Q: What does DFT-PBEsol give for WCoMo$_2$ (space group No. 12) (remark: doubtful: the cell and its end members may not have kept one structure)?
A: The mixing enthalpy with respect to P2/m WMo$_3$ and P2/m WCo$_3$ is 163.9 meV atom⁻¹.